[PBE0-1/3] C22H14N2O2S (space group C2/c, no. 15), (100)-plane biaxial strain: +1.6%: theoretical smallest direct gap = 3.818 eV